formula, space group, theory, result
NbCrB, "Pnma, orthorhombic", r²SCAN, Bader volume averaged over Nb sites 12.8 Å^3; Bader volume averaged over Cr sites 10.5 Å^3; Bader volume averaged over B sites 11.0 Å^3
BaSr7Ca4, "Cm, monoclinic", r²SCAN, Bader volume averaged over Ba sites 54.7 Å^3; Bader volume averaged over Sr sites 45.5 Å^3; Bader volume averaged over Ca sites 64.8 Å^3
Mg3(PO4)2·8H2O, "C2/m, monoclinic", r²SCAN+rVV10, Bader volume averaged over Mg sites 4.6 Å^3; Bader volume averaged over H sites 1.7 Å^3; Bader volume averaged over P sites 2.7 Å^3; Bader volume averaged over O sites 15.2 Å^3
hollandite-type KIr4O8, "I4/m, tetragonal", r²SCAN, Bader volume averaged over K sites 19.0 Å^3; Bader volume averaged over Ir sites 12.7 Å^3; Bader volume averaged over O sites 11.1 Å^3
Y8GaSe4S3, "R-3m, rhombohedral", r²SCAN, Bader volume averaged over Y sites 16.0 Å^3; Bader volume averaged over Ga sites 32.5 Å^3; Bader volume averaged over Se sites 31.9 Å^3; Bader volume averaged over S sites 27.9 Å^3
LaCu4Ga8, "I4/mmm, tetragonal", r²SCAN, Bader volume averaged over La sites 21.0 Å^3; Bader volume averaged over Cu sites 13.6 Å^3; Bader volume averaged over Ga sites 16.2 Å^3
ZrNi5P2, "Immm, orthorhombic", r²SCAN, Bader volume averaged over Zr sites 13.5 Å^3; Bader volume averaged over Ni sites 11.2 Å^3; Bader volume averaged over P sites 13.7 Å^3
RbNa2BiI6, "R3, rhombohedral", r²SCAN+rVV10, Bader volume averaged over Rb sites 30.0 Å^3; Bader volume averaged over Na sites 10.3 Å^3; Bader volume averaged over Bi sites 25.0 Å^3; Bader volume averaged over I sites 55.7 Å^3